DFT results

crystal & symmetry & theory & result & measured \\
\hline
ScCu2InO4 & P-3m1 & PBE & Voigt–Reuss–Hill shear modulus 41.41 GPa; E_VRH 112.1 GPa; elastic modulus C11 182.4 GPa; elastic modulus C12 67.45 GPa; elastic modulus C13 94.76 GPa & - \\
c-N4Zr3 & I-43d & WC & electron band mass 0.35 m₀ & - \\
cubic OZn & F-43m & PBEsol & bulk elastic modulus 145 GPa & OZn (wurtzite, P63mc): bulk modulus 139 GPa \\
orthorhombic Ni2ReZn & Pmmm & PET-OMat-S (machine-learned potential) & Voigt–Reuss–Hill shear modulus 72.90 GPa; E_VRH 194.6 GPa; Voigt-Reuss-Hill Poisson ratio ν_VRH 0.335; speed of sound (longitudinal, polycrystalline) 4.911 km/s; transverse wave speed cT in a polycrystalline solid 2.446 km/s; ΘD (elastic) 351.4 K & - \\